We ran r²SCAN on Ba$_{2}$In$_{3}$Al$_{4}$Sn (P$\bar{4}$m2) and found that its reflectance (450 nm) is 63 %, its reflectance (550 nm) is 61 %, its reflectance (633 nm) is 60 % and its reflectance (650 nm) is 60 %. When KLi$_{2}$PaBr$_{8}$ (C2/m) is calculated with r2SCAN+rVV10, the formation energy is -1.6 eV per atom. When Y$_{2}$Pd$_{9}$Ag (P4/mmm) is calculated with r²SCAN, the states at the Fermi level is 0.80 per eV per atom. We ran r²SCAN on Pd$_{3}$Ge (Immm) (remark: metallic, and in good metals electrons carry most of the heat) and found that its bulk over shear modulus is 4.69, its longitudinal sound speed is 4.35 km/s, its transverse sound speed is 1.78 km/s, its mean sound speed is 2.01 km/s, its Debye temperature is 243 K and its minimum lattice thermal conductivity is 0.72 W/(m K). When KTlFe$_{2}$Br$_{8}$ (P$\bar{1}$) is calculated with HSE06, the calculated least direct gap is 2.96 eV and the calculated band gap with spin-orbit coupling is 2.90 eV. When TlPuSn$_{2}$Br$_{8}$ (P$\bar{1}$) is calculated with r2SCAN+U, the nearest neighbours (Sn–Br) is 2.69 Å, the nearest neighbours (Pu–Br) is 2.89 Å and the nearest neighbours (Tl–Br) is 3.26 Å. We ran r2SCAN+rVV10 on Ba2SrPt4Sb3 (P-4m2) and found that its nearest neighbours (Pt–Sb) is 2.62 Å, its nearest neighbours (Sr–Pt) is 2.89 Å and its nearest neighbours (Ba–Pt) is 3.50 Å. When ordered Mg$_{0.5}$Zn$_{0.5}$Te (P$\bar{4}$m2) is calculated with r2SCAN+rVV10, the electron effective mass is 0.18 electron masses. We ran r²SCAN on CuNbTe2 (P21/m) and found that its states at the Fermi level per eV per atom of its element (Cu 3d) is 0.11, its states at the Fermi level per eV per atom of its element (Nb 4d) is 0.71, its states at the Fermi level per eV per atom of its element (Te 5s) is 0.009 and its states at the Fermi level per eV per atom of its element (Te 5p) is 0.23. We ran r²SCAN on KTlReF$_{6}$ (P$\bar{3}$1c) and found that its magnetisation is 0.21 T. When SrCuF$_{4}$ (Cmc2$_{1}$) is calculated with r²SCAN, the calculated band gap is 1.3 eV. When LaPt$_{3}$Zn$_{2}$ (P6/mmm) is calculated with r²SCAN, the states at the Fermi level per eV per atom of its element (La 5d) is 0.60, the states at the Fermi level per eV per atom of its element (La 4f) is 0.12, the states at the Fermi level per eV per atom of its element (Pt 5d) is 0.20 and the states at the Fermi level per eV per atom of its element (Zn 3d) is 0.014.